First-principles data

compound	space group	method	result
cubic ZrAuCuZn	F-43m, cubic	WC	density of states within about 0.2 eV of the Fermi energy 0.354 states/eV per atom; average electron speed at the Fermi level 5.413 10⁵ m/s
rhombohedral CaZnAsCl	R-3m, rhombohedral	r2SCAN+D3(BJ)	hole conductivity effective mass (directional harmonic mean) 0.335 m_0